Simulation summary

| Formula | Case | Method | Remark | Result |
|---|---|---|---|---|
| bare TiN(100) | Mo(CO)6 adsorbed on a full inhibitor layer of 1,2,4-triazole (bound by triazole → C2H2N3* + ½ H2; 5.6 per nm²), less one molecule per cell,, 1.78 nm² cell | optB88-vdW//r2SCAN+rVV10 | not checked against measurements | molecular adsorption energy, E(surface + molecule) − E(surface) − E(molecule) -0.98 eV |
| amorphous SiO2 with 4.1×10¹⁴ OH/cm² | reaction C6H15Si* + H2O → C6H16OSi + H* at a full inhibitor layer of butyl(dimethylamino)dimethylsilane (bound by SiMe2(nBu)(NMe2) + H* → SiC6H15* + C2H7N; 2.1 per nm²), supercell area of 1.45 nm² | r2SCAN+rVV10 | one patch of a glass that a learned potential made; the slab has a lower form | Si–O separation at the saddle point for the bond that forms 1.83 Å; H–O separation at the saddle point for the bond that forms 2.14 Å; dTS(O–H) of the bond cleaved in the reaction 0.98 Å; dTS(Si–O) of the bond cleaved in the reaction 2.48 Å; lower bound on the magnitude of the imaginary vibrational frequency at the transition state 89 1/cm; ZPE correction to the transition-state energy, relative to the separated reactants 0.12 eV |
| amorphous HfO2 with 6.7×10¹⁴ OH/cm² | trimethylgallium adsorbed on a full inhibitor layer of butanethiol (bound by BuSH + OH* → C4H9S* + H2O; 3.3 per nm²), 1.19 nm² slab cell, gas phase at 10 Pa | transition-state theory on optB88-vdW//r2SCAN+rVV10 | not checked against measurements; one patch of a glass that a learned potential made; with estimated vibrations | log10 θ_mol,eq (fractional, non-reactive) at 250 °C -5.9 |
| bare Ru(0001) | reaction C4H11OSi* → CH2* + C3H9OSi* at a full inhibitor layer of methoxytrimethylsilane (bound by SiMe3(OMe) → SiC4H11O* + ½ H2; 2.5 per nm²), 1.57 nm² cell | RPBE//r2SCAN+rVV10 | r2SCAN+rVV10 missed its lab check on layers' densities and losses; an unconfirmed saddle; some of the layer's molecules broke further as it was packed | activation energy 0.30 eV |